Simulation summary

Formula & System & Method & Remark & Core-level C 1s binding-energy shift (relative to C bonded to 3 H and Si in gaseous SiMe3(NMe2)) [eV] & Initial-state part of the C 1s shift (relative to C bonded to 3 H and Si in gaseous SiMe3(NMe2)) [eV] & Final-state (screening) part of the C 1s shift (relative to C bonded to 3 H and Si in gaseous SiMe3(NMe2)) [eV] \\
\hline
dried amorphous SiO2, with strained, exposed Si and 1.4 free OH per nm² & C atom (in C3H9Si; bonded to 3 H and Si; one of 3 alike) of the adsorbed product of the step O-H* + SiMe3(NMe2) → O-SiMe3* + HNMe2, coverage 0.69 per nm² & r2SCAN ΔSCF on r2SCAN+rVV10 geometries & not checked against measurements; one small patch, and a learned potential made the glass; the surface is metastable, as it has a lower form; the product may have lower forms & -0.09 & 0.32 & -0.41 \\